Formula  Space group  Functional  E$_g$ (r2SCAN+SOC) [eV]
ZnScNpO$_6$  P$\bar{3}$1c  r2SCAN + spin-orbit coupling  0.82
RbNa$_2$NbO$_4$  I$\bar{4}$2m  r2SCAN + spin-orbit coupling  4.77